DFT results

Crystal  System  Theory  Remark  Rice-Wang change in work of separation per solute atom, solute on the AlN fracture surface (negative if embrittling) [eV]  ΔW_sep (solute on the AlN fracture surface) [J/m²]
Mn substituting for Co at the coincidence interface of Si-terminated CoSi2(111) with N-terminated wurtzite AlN(000-1)  1 solute per 1.10 nm², 9:13 surface unit cell match, twist angle 13.9°, AlN strain 0.7% and 0.7%  r2SCAN  this method missed its lab check; an idealized interface, with no sites tried inside the AlN; the conductor would break within itself first; includes a transfer of charge that parted faces wouldn't have  -1.23  -0.18